DFT results

Formula & Space group & Functional & Cell volume per atom [A^3/atom] \\
\hline
CuScSnSe4 & Imma & PBEsol & 23.2 \\
Hg1 K1 Se1 & C2/m & r²SCAN & 31.0 \\